DFT results

| compound | system | theory | remark | result |
|---|---|---|---|---|
| reaction Ru(tmm)(CO)3* + O* → Ru(CO)3* + CH2C(CH2)CH2O* on Ru(10-11) | tmm: trimethylenemethane | RPBE//rev-vdW-DF2 | this method puts whole depositions too far uphill; a ligand is bound by another atom than usual | ΔE_rxn (species adsorbed separately) 0.63 eV |
| the reaction SiH3SiHSiH3* → SiH3SiH* + SiH3* on Si-terminated TiSi(210) (axes b < c < a) | - | r2SCAN+rVV10//rev-vdW-DF2 | not checked against measurements; an adsorbate has partly split | ΔE_rxn (species adsorbed separately) 0.22 eV |
| the reaction AlI2* + NiCl2* → AlClI2* + NiCl* on Al-terminated NiAl(100) | - | optB88-vdW//rev-vdW-DF2 | this method puts whole depositions too far uphill; an adsorbate has partly split | ΔE_rxn (species adsorbed separately) -0.06 eV |
| Ge(111), with one H on each top Ge atom | etch step (*Ge)3GeH + F2(g) → (*Ge)2GeHF + *GeF (F2 breaking the Ge-Ge back bond), 1.25 nm² cell | RPBE//r2SCAN+rVV10 | not checked against measurements | reaction energy ΔE_r (product relative to isolated reactants) -4.43 eV |
| a-As2Se3 | reaction As-Se + HF → As-F + H-Se of one molecule with one As-Se bond, a single typical 2.4 Å bond between the attacked As (bound to 3 Se) and the leaving Se (bound to 2 As, bond angle 100°) | PBE0-D3(BJ) on r2SCAN+rVV10 geometries | the same calculation in r2SCAN+rVV10 missed its lab check on reaction energies; a learned potential made the glass | net reaction energy E_rxn (reference: molecule in vacuum and empty glass matrix, negative values favorable) 0.52 eV |
| dissociation of adsorbed CH3C into adsorbed CH3 and adsorbed carbon on the Mo/Si-terminated tetragonal MoSi2(110) surface | - | rev-vdW-DF2 | not checked against measurements | ΔE_rxn (species adsorbed separately) 0.87 eV |
| Zr(CH3CH(CH2)CH3)Br3_ads → ZrBr3_ads + CH3CH(CH2)CH3_ads on Al-terminated D023-ZrAl3(110) | - | optB88-vdW//rev-vdW-DF2 | this method puts whole depositions too far uphill | ΔE_rxn (species adsorbed separately) 0.30 eV |
| porous methylated silica glass (SiCOH) containing two CH3 groups per three Si (modeled by Si27C18O45H54) | reaction Si-CH3 + H2S → Si-SH + CH4 of one molecule with one Si-CH3 bond, one bond selected for low E_TS, r = 1.84 Å, θ(Si–C–X) = 111°/111°/112°, nearest neighbors of attacked Si: 3 O and 1 C, of leaving C: 3 H and 1 Si | PBE0-D3(BJ) on r2SCAN+rVV10 geometries | the same calculation in r2SCAN+rVV10 missed its lab check on reaction energies; the glass is a bond-switching model | E(reacted glass) + E(gas-phase by-product) − E(pristine glass) − E(gas-phase reactant) -0.67 eV |
| OH/H2O-terminated GaN(0001) in a 3:1 ratio over all outermost Ga atoms | reaction O-H* + Ti(NMe2)4 → O-Ti(NMe2)3* + HNMe2 (first ligand exchange), 1.05 nm² supercell | HSE06-D3(BJ)//r2SCAN+rVV10 | not checked against measurements; other bonds change too; the polar slab has an unscreened field | reaction energy from separated reactants to separated products -2.51 eV; E(adsorbed products) − E(separated reactants), before desorption -1.39 eV |
| H-free amorphous silicon oxycarbide with 9 at.% C (Si42C10O64 model) | reaction Si-C + HCl → Si-Cl + H-C of one molecule with one Si-C bond, minimum encountered when sampling such bonds | r2SCAN+rVV10 | this method missed its lab check on reaction energies; the glass is a bond-switching model | net reaction energy E_rxn (reference: molecule in vacuum and empty glass matrix, negative values favorable) -1.84 eV |
| a-Si3N4 surface model with 4.3 NH2 sites and 4.3 NH sites per nm² | etch step (*N)2Si(OH)2 + H2O(g) → (*N)Si(OH)3 + *NH (H2O breaking the Si-N back bond; once the site has reacted with 1 H2O), reacting Si: initial d(Si-O) = 1.65, 1.66 Å, d(Si-N) = 1.74, 1.74 Å, 1.74 Å bond broken, 1.16 nm² supercell | r2SCAN+rVV10 | not checked against measurements; its edge-sharing tetrahedra may be unusually reactive; one patch of a glass that a learned potential made; one site of one small amorphous model; the surface is metastable, as it has a lower form | reaction energy ΔE_r (product relative to isolated reactants) -0.54 eV |
| surface reaction CH2N_ads → CH2_ads + N_ads on RuAl(110), Al/Ru termination | - | RPBE//rev-vdW-DF2 | not checked against measurements | ΔE_rxn (species adsorbed separately) 0.01 eV |